Co3AuSb12 in R-3, no. 148, neutral Co_Sb center (next to 1 Au, 1 Co and 2 Sb), 32-site supercell by DFT-PBEsol → density of states within about 0.4 eV of the Fermi level 0.417 states/eV per atom, spin polarisation near the Fermi level -11.42 %, net spin moment of the cell 2.042 μB, largest spin moment on one atom 1.590 μB
ε-FeSi-type nickel monosilicide, In_Si center, sublattice concentration 1/16 by HSE03 (remark: doubtful: the average over energy may be far from the value at the Fermi level itself, and can even change the other way) → density of states within about 0.4 eV of the Fermi level 0.259 states/eV per atom
VWO5 in P1, no. 1 by DFT-HSE06 → calculated band gap 1.58 eV
Mg2Cd2Se3Te in C2 by BEEF-vdW → calculated widest gap near the Fermi level 1.536 eV, calculated gap between filled and empty levels 1.536 eV
CdCuBi4S8 in C2/m, no. 12 by MACE-MPA-0 (machine-learned potential) → highest zone-centre vibration of the computed cell 298.5 cm⁻¹
Pd2Ni6N in Fm-3m, (111) surface, 16.9 Å film by DFT-r2SCAN → work function 5.18 eV
Ba5Ca, thin (10-10)-oriented layer, t_film ≈ 13 Å, surface ∥ parent {11-20}_hex by DFT-PBEsol (remark: doubtful: the cells may differ in a second way, such as a distortion that only some of them made, so their differences needn't come from the stated change) → work function 2.36 eV
YPtGa4 in Cmcm, no. 63, (110) surface, film 4.1 angstroms in thickness by GAM → work function 3.80 eV
H2MnSeO5 in C2/c, neutral Mn vacancy, 36-atom cell by DFT-r2SCAN (remark: not the ground state) → calculated widest gap near the Fermi level 1.106 eV, calculated gap between filled and empty levels 0.235 eV
V4Cr5 in I4/mmm, no. 139, (110) surface, film 6.1 angstroms in thickness by DFT-HSE06 → calculated band gap 0.00 eV
ordered Cd0.5Zn0.5Te in P3m1, no. 156, vanadium replacing Zn, sublattice concentration 1/9 by DFT-r2SCAN → net spin moment of the cell 3 μB, largest spin moment on one atom 2.707 μB
RuIr3 in Pm-3m, no. 221, (111) surface, film 4.4 angstroms in thickness by r²SCAN+SOC (remark: doubtful) → density of states within about 0.2 eV of the Fermi level 1.528 states/eV per atom
Ca2In2Bi3 in C2/m, no. 12, (110) surface, film 8.7 angstroms in thickness by DFT-HSE06 → work function 3.88 eV
AuCoS2 in R-3m, no. 166 by DFT-PBEsol → bulk modulus 120 GPa
TaWN in P4/nmm, no. 129, Zr_Ta center, sublattice concentration 1/8 by DFT-PBEsol → density of states within about 0.4 eV of the Fermi level 0.275 states/eV per atom
CoPt in P4/nmm, no. 129, (101) surface, film 10.0 angstroms in thickness by MEAM (force field) → surface energy 2.10 J/m2
HfTi5NbN7 in Imm2, no. 44 by PET-OMAD-S (machine-learned potential) → shear modulus (Hill average) 144.4 GPa, Young's modulus (Hill average) 366.8 GPa, Poisson's ratio (Hill average) 0.270
YPd2Zn4 in P42/mnm, (100) surface, 7.3 Å film by PET-OMat-S (machine-learned potential) → surface energy 1.21 J/m2
CuSn2GaO4 in C2/m, no. 12, (100) surface, film 11.3 angstroms in thickness by DFT-r2SCAN → electron affinity 3.27 eV
KNa2P in Pmmn by HSE12 → calculated band gap 1.08 eV
BiSb3S2Te4 in Pm, no. 6 by rev-vdW-DF2 → calculated smallest direct gap 0.275 eV
MgSc3Ni2 in P4/mmm by DFT-r2SCAN → volume 18.3 Å³/atom
Pd2Te in I4/mmm by vdW-DF3-opt2 → volume 17.9 Å³/atom
SrMgSc2Au4 in R-3m, no. 166, W_Sc center, sublattice concentration 1/8 by DFT-HSE06 → substitution energy 4.14 eV